cadmium zinc telluride Cd6ZnTe7 [R3m, #160] / DFT (r2SCAN) (remark: without LO-TO splitting) / highest Γ-point phonon frequency: 182 1/cm
InBN2 [P-4m2, #115], -1.5% biaxial strain in the (110) plane / DFT (PBEsol) / calculated band gap: 0.81 eV
CdI2-type stannic selenide / HSE06+D3 / calculated band gap: 1.41 eV [experiment: band gap = 1.02 eV]
BaSi6N8O [Imm2], at 3 GPa / DFT (r2SCAN) / longest Ba bond length in the first coordination shell: 2.801 angstrom / ΔV/V: -1.629 %
calcium indium lead chloride CaIn2PbCl6 [R3, #146] / PET-MAD-S 1.6 (machine-learned potential) / E_f: -1.61 eV atom⁻¹
CaSc2PdPt [Cmcm] / hybrid DFT (HSE06) / atomic volume: 22.8 A^3/atom
hafnium titanium selenide Hf2TiSe6 [R-3, #148], -3% biaxial strain in the (0001) plane / r²SCAN+D3(BJ) / density of states within about 0.2 eV of the Fermi energy: 0.091 states/eV per atom / E(ε) − E(0): 20.98 meV per atom / mean in-plane normal stress in the tension-positive convention: -4.743 GPa
AgF [P63/mmc], +2.4% biaxial strain in the (0001) plane / DFT (r2SCAN) / cell parameter a: 3.230 angstrom / cell length c: 6.404 angstrom / mass density: 7.281 g/cm3 / mean nearest-neighbour distance: 2.458 angstrom / min. F–1NN distance: 2.458 angstrom / longest F bond length in the first coordination shell: 2.458 angstrom [experiment: unstrained AgF (Fm-3m): density = 7.076 g/cm³ (293 K)]
Ag2MgGeSe2Te2 [C2, #5], on the lattice of Ag2CdGeSe2Te2 / HISS / calculated smallest direct gap: 1.412 eV
LaYCN2O2 [P3m1, #156], at 10 GPa / hybrid DFT (HSE06) (remark: without LO-TO splitting) / highest Γ-point phonon frequency: 2211 1/cm
SnSi2Ge3 [P3m1, #156] / GFN1-xTB (tight binding) / atomic volume: 24.5 A^3/atom
barium zinc silicide BaZn2Si2 [I4/mmm, #139] / DFT-LDA / calculated band gap: 0.00 eV
ordered SrS0.5Se0.5 [R3m, #160] / DD-PBE0 / calculated band gap: 3.66 eV
indium gallium phosphide In2GaP3 [I-4m2, #119], -2.25% biaxial strain in the (001) plane, other dimensions held / DFT-LDA / calculated smallest direct gap: 1.015 eV
rhodium copper germanide Rh2CuGe [P4/mmm, #123] / PET-OMat-S (machine-learned potential) / elastic stiffness coefficient c44: 84.57 GPa / νH: 0.355 / longitudinal wave speed cL in a polycrystal: 5.042 km/s / polycrystalline transverse sound velocity: 2.392 km/s / Debye temperature (elastic): 336.1 K
cesium sodium rhodium chloride CsNa2RhCl6 [R-3, #148], on the lattice of CsAg2RhCl6 / DFT (PBEsol) / wavenumber of the lowest-lying optical phonon at the Brillouin zone centre (negative if imaginary): 43.78 1/cm / average ε∞: 2.872 / directionally averaged long-wavelength refractive index: 1.695 / optical anisotropy Δn (ne − no): -0.084